We ran HSEsol on trigonal LaZrCo2Ge2 (lanthanum zirconium cobalt germanide) (#164) and found that its computed band-gap energy is 0.00 eV.

We ran DFT (LDA) on monoclinic KMgCuSe2 (potassium magnesium copper selenide) (#13) (pressure: 2 GPa) and found that its computed band-gap energy is 1.80 eV.

When rhombohedral ordered LaIn0.75Ga0.25 (#166) is calculated with hybrid DFT (HSE06), the computed band-gap energy is 0.00 eV.

We ran hybrid DFT (HSE06) on tetragonal Ca2Sb (calcium antimonide) (#129) and found that its computed band-gap energy is 0.00 eV.